Task: estimate the GGA-PBEsol result for orthorhombic B4 Co2 Ta1 (100) (space group Immm, #71) (thickness t = 7.6 Å).
Answer: density of states within about 0.2 eV of the Fermi energy 0.507 states/eV per atom